DFT results

| crystal | space group | system | theory | remark | highest Γ-point phonon frequency [cm⁻¹] |
|---|---|---|---|---|---|
| Cd$_{4}$GeSiO$_{8}$ | No. 82 | - | SevenNet-0 (machine-learned potential) | without LO-TO splitting | 841 |
| lanthanum silver oxide LaAgO$_{2}$ | No. 194 | - | BLYP | without LO-TO splitting | 574 |
| Ta3Mo3N4 | P4mm | +0.5% uniaxial strain along [110] | SevenNet-0 (machine-learned potential) | without LO-TO splitting | 560 |
| niobium vanadium boride Nb$_{3}$VB$_{4}$ | No. 6 | - | PET-OMat-S (machine-learned potential) | without LO-TO splitting | 654 |